Simulation summary

1. Sb4Se2STe3 [C2/m]: HSE06 (remark: doubtful: it includes the strain energy of another functional's geometry) energy of mixing from Sb4Se3Te3 and Sb4S3Te3 in the P-1 structure 2.928 meV/atom